When TaNbP2O10 (#99) is calculated with GGA-PBE, the theoretical Eg is 3.25 eV.
When PdNi2(10-10) surface (#164) (9.1 Å film) is calculated with GGA-PBE, the density of electronic states g(E) within roughly 0.2 eV on either side of the Fermi level is 1.631 states/eV per atom, the spin polarization ratio near the Fermi energy is -77.05 % and the largest on-site spin moment is 0.822 μB.
When Cs3HF2 (Immm) is calculated with GGA-PBEsol, the V/N is 27.5 Å³/atom.
Measurements on CsYHgSe3 (Cmcm) find an optical gap of 2.54 eV (orthorhombic, single crystal, (001) face). When CsYHgSe3 (Cmcm) is calculated with HSE06@PBE, the theoretical Eg^dir is 2.297 eV.